First-principles data

## amorphous InGaZnO_x (In/Ga/Zn molar ratio 1/2/1), O atom (bonded to 1 In, 1 Ga and 2 Zn; 3.39 Å from the defect) at an O vacancy holding two H (charge 0; as two H on metals; the missing O was bonded to 1 In, 2 Ga and 1 Zn; nearest metals Zn at 1.9 Å, Ga at 2.0 Å, In at 2.2 Å, Ga at 3.0 Å and Ga at 3.2 Å)
DFT-r2SCAN results
remark: such values missed their lab check; a learned potential made the glass; includes a lasting rearrangement of the glass
oxygen-17 quadrupolar coupling C_Q: 3.50 MHz
asymmetry η_Q of the quadrupole coupling tensor: 0.14

## the reaction Si2H6* → 2 SiH3* on Rh(111) precovered with 6.0 Cl per nm², 1.01 nm² cell
r²SCAN+rVV10//rev-vdW-DF2 results
remark: the same calculation in rev-vdW-DF2 missed its lab check on clean surfaces' barriers; it may split as it lands; the path may rise further; only an estimate, as no saddle converged; the slab's lower magnetic state isn't used; further bonds break past the saddle
forward barrier E_a,fwd, referenced to the adsorbed reactant: 0.01 eV

## Mo (molybdenum) [Im3̄m], La replacing Mo at the peak of the γ-surface path for a 1/2[111̄] displacement on (112)
RPBE on r²SCAN geometries results
remark: not checked against measurements
E_seg at the site nearest the fault plane, negative for binding: -1.459 eV

## cubic boron arsenide, Al-on-B substitution (Al(B)), at the chemical-potential limit giving the lowest formation energy, Δμ(Al) = -1.25 eV, Δμ(B) = -0.24 eV (elemental references)
r²SCAN with HSE06 band edges results
remark: not checked against measurements
formation energy at the VBM for charge state 0: 2.06 eV
ΔH_f (E_F = E_VBM + E_g/2): 2.06 eV